1. Bi₂CuIrO₈ (Cmmm): DFT-r2SCAN density of states at the Fermi level with spin-orbit coupling 0.19 per eV per atom
2. SrAu6Zn (P4/mmm): DFT-r2SCAN density of states at the Fermi level with spin-orbit coupling 0.40 per eV per atom
3. V₂Fe₃Pt₃ (Pmmm): DFT-r2SCAN density of states at the Fermi level with spin-orbit coupling 0.53 per eV per atom, cohesion energy calculated with SO coupling 5.23 eV per atom
4. YZr₄Ir₅ (P4/mmm): DFT-r2SCAN density of states at the Fermi level with spin-orbit coupling 0.71 per eV per atom, cohesion energy calculated with SO coupling 6.70 eV per atom
5. WPd6Pt (Amm2): DFT-r2SCAN density of states at the Fermi level with spin-orbit coupling 0.67 per eV per atom
6. GdRuIrGe₂ (I4̄m2): DFT-r2SCAN density of states at the Fermi level with spin-orbit coupling 0.34 per eV per atom
7. ZrInSb (P4/nmm): r2SCAN+rVV10 density of states at the Fermi level with spin-orbit coupling 0.41 per eV per atom
8. MgPd₂Au (P4/mmm): DFT-r2SCAN density of states at the Fermi level with spin-orbit coupling 0.46 per eV per atom
9. Zr3Ir2CuGa2Al (Amm2): DFT-r2SCAN density of states at the Fermi level with spin-orbit coupling 0.21 per eV per atom
10. Ba₂Au₄Zn₃Ga (P4̄m2): DFT-r2SCAN density of states at the Fermi level with spin-orbit coupling 0.42 per eV per atom
11. Y6NiSn2 (P-62m): DFT-r2SCAN density of states at the Fermi level with spin-orbit coupling 0.62 per eV per atom
12. CoRhPt (I4mm): DFT-r2SCAN density of states at the Fermi level with spin-orbit coupling 0.68 per eV per atom, cohesion energy calculated with SO coupling 5.08 eV per atom